β-Si3N4(0001) with NH2 and NH coverages of 6.0 and 6.0 nm⁻², band of the rock of CH3 bonded to N (mixed with the rock of CH3 bonded to C; the lower in wavenumber of 2 such; 5 modes per cell) at the reacting site after the step N-H* + Hf(NEtMe)4 → N-Hf(NEtMe)3* + HNEtMe, supercell cross-section 1.5 nm² | rev-vdW-DF2 (remark: such values missed their lab check in r2SCAN+rVV10; the product may have lower forms) | mean harmonic wavenumber weighted by IR intensity 1081 cm^-1
α-Al2O3 in R-3c, C on Al's site next to C on O's site, charge -1, C1 symmetry, local vibrational mode: the 3rd highest of 3 | RPBE at r²SCAN's lattice (remark: its lab check passed, but had no case like this; may lie within the host's longitudinal optical band) | harmonic vibrational frequency 905 cm^-1